DFT results

crystal; symmetry; case; functional; remark; result
a-InGaZnO₄ (cooling rate 270 K/ps); -; "O atom (bonded to 1 In and 2 Ga; 3.56 Å from the defect) at interstitial H (charge +1; as a hydroxyl; nearest metals Ga at 2.3 Å, Zn at 2.5 Å, Zn at 2.6 Å, Ga at 2.6 Å and Zn at 2.8 Å)"; LAK on r²SCAN geometries; "such values missed their lab check; a learned potential made the glass; includes a lasting rearrangement of the glass"; quadrupole coupling C_Q of ¹⁷O 5.26 MHz
SiH₂F₂* ⟶ SiHF₂* + H* at the Si-terminated (011) facet of PtSi (lattice constants b < a < c); -; -; optB88-vdW//rev-vdW-DF2; the same calculation in rev-vdW-DF2 missed its lab check; "activation barrier from the adsorbed reactant 0.45 eV; energy of the transition state relative to the gas-phase reactant 0.14 eV"
gas-phase reaction In(iPr)Cl2 → InCl2 + iPr; -; -; r²SCAN-D4//PBE0-D3(BJ); not checked against measurements; bond dissociation enthalpy at 298 K 198.9 kJ/mol
the reaction CH3C* → CH2C* + H* on Ru(10-11); -; -; harmonic transition-state theory on rev-vdW-DF2; this method missed its lab check on barriers; "log10 of the forward rate constant in s⁻¹ (200 °C) 7.1; log10 of the forward rate constant in s⁻¹ (300 °C) 8.0; log10 of the forward rate constant in s⁻¹ (400 °C) 8.7; log10 of the backward rate constant in s⁻¹ (300 °C, per site at unit coverages) 7.9"
diamond cubic Si; -; complex of a substitutional Zn impurity and a substitutional Sn impurity, charge -1, spin 1/2, about C3v symmetry, nucleus: Si with 1 Zn at 2.33 Å and 3 Si at 2.33 to 2.35 Å, 3.83 Å from the atom with the most spin, mean of 3 alike; DD-PBE0 on HSE06 geometries; the isotropic part lacks core polarization; "isotropic ²⁹Si hyperfine coupling a -6.06 MHz; axial ²⁹Si hyperfine coupling b (A∥ = a + 2b) -3.35 MHz"
gas-phase dissociative ionization e⁻ + InMe2(AsH3) → InMe(AsH3) + CH3⁺ + 2 e⁻; -; -; CCSD(T)//ωB97X-D3(BJ); not checked against measurements; thermochemical threshold energy at 0 K 10.90 eV
Pt2NiGe; Fmmm; axes a < b < c; r²SCAN + Boltzmann transport with electron-phonon scattering; "this method missed its lab check on Hall coefficients for a constant mean free path; may not be converged"; "ordinary weak-field Hall coefficient at 295 K (negative if electron-like) (field along a) 0.402 ×10⁻¹⁰ m³/C; ordinary weak-field Hall coefficient at 295 K (negative if electron-like) (field along b) -10.5 ×10⁻¹⁰ m³/C; ordinary weak-field Hall coefficient at 295 K (negative if electron-like) (field along c) -11.7 ×10⁻¹⁰ m³/C; ordinary weak-field Hall coefficient at 295 K (negative if electron-like) (averaged over directions) -7.25 ×10⁻¹⁰ m³/C; phonon-limited Hall mobility at 295 K (from the means over directions) 15 cm²/(V s)"
amorphous indium gallium oxide (In:Ga = 3:1 in atomic ratio) with interstitial hydrogen; -; sample mean; HISS + transition-state theory with r²SCAN prefactors; "a learned potential made the glass; the activation energy is too high, to judge by measurements"; activation energy of the defect's diffusivity (charge +1, 100 to 400 °C) 1.29 eV